LuTi2Ir2 (I4/mmm); GGA-PBEsol; lowest optical phonon at the zone centre (negative if imaginary) 66.83 cm⁻¹
Zr2N2O (I4/mmm), +2% biaxial strain in the (100) plane; GGA-PBEsol; lowest optical phonon at the zone centre (negative if imaginary) 161.1 cm⁻¹; mean electronic relative permittivity 5.921; long-wavelength refractive index (mean over directions) 2.433
tetragonal CoTi$_4$Zr (P4/mmm); SevenNet-l3i5 (machine-learned potential); lowest optical phonon at the zone centre (negative if imaginary) 61.54 cm⁻¹
CO2 (Pnma), at 3 GPa; PET-MAD-S 1.6+D3(BJ) (machine-learned potential); lowest optical phonon at the zone centre (negative if imaginary) 60.71 cm⁻¹
rhombohedral CdSb$_2$S$_4$ (R$\bar{3}$m); PET-MAD-S 1.6+D3(BJ) (machine-learned potential); lowest optical phonon at the zone centre (negative if imaginary) 39.61 cm⁻¹
tetragonal Bi$_3$Zn$_4$K (P4/mmm); PET-OMat-S (machine-learned potential); lowest optical phonon at the zone centre (negative if imaginary) -40.76 cm⁻¹
trigonal ZnHg$_3$Cd$_2$S$_6$ (P3m1); PET-OMat-S (machine-learned potential); lowest optical phonon at the zone centre (negative if imaginary) 20.44 cm⁻¹
rhombohedral SnZr$_3$TaO$_{10}$ (R3m); MACE-MPA-0 (machine-learned potential); lowest optical phonon at the zone centre (negative if imaginary) 58.37 cm⁻¹
rhombohedral Mo$_3$NbSc$_2$ (R$\bar{3}$m); GGA-PBEsol; lowest optical phonon at the zone centre (negative if imaginary) 143.4 cm⁻¹
rhombohedral V$_5$CN$_4$ (R$\bar{3}$m); MACE-MPA-0 (machine-learned potential); lowest optical phonon at the zone centre (negative if imaginary) 35.39 cm⁻¹
beta-Cu$_2$BaS$_2$, -0.75% uniaxial strain along [110]; vdW-DF-cx; lowest optical phonon at the zone centre (negative if imaginary) 81.48 cm⁻¹
tetragonal CuRu$_3$Ta$_8$ (P4/mmm); GGA-PBEsol; lowest optical phonon at the zone centre (negative if imaginary) 45.14 cm⁻¹